Simulation summary

Compound, Symmetry, System, Theory, Remark, Result
IrNiSi, "P4_2/mmc, no. 131", -, DFT-r2SCAN, -, ρ(300 K) 6 μΩ·cm
Ti, "P6/mmm, no. 191", uniaxially strained by +1.2% along [1-100], spline MEAM (force field), without LO-TO splitting, ω_max(Γ) 213 cm⁻¹
Ti6In2N, P-3m1, -, DFT-HSE06, -, theoretical VBM–CBM gap 0.0 eV
Sc2S, "P6_3/mmc, no. 194", -, rMS-RPBEl, -, ΔHf -1.1 eV per atom